First-principles data

a-In-Ga-O (cation ratio In:Ga = 1:1), O atom (bonded to 1 In and 2 Ga at 1.87 to 2.16 Å), sample 5, generated by quenching, no defect introduced; LAK on r2SCAN geometries (remark: such values missed their lab check; a learned potential made the glass); C_Q (e²qQ/h) of ¹⁷O: 5.33 MHz
w-aluminum nitride, Hf-C pair (Hf_Al–C_N), charge +1, spin 1/2, about C3v symmetry, nucleus: Hf with 3 N at 2.02 to 2.03 Å and 1 C at 2.09 Å, part of the defect, 2.09 Å from the atom with the most spin; DD-PBE0 on HSE06 geometries; Voronoi spin population of the atom: 0.129 electrons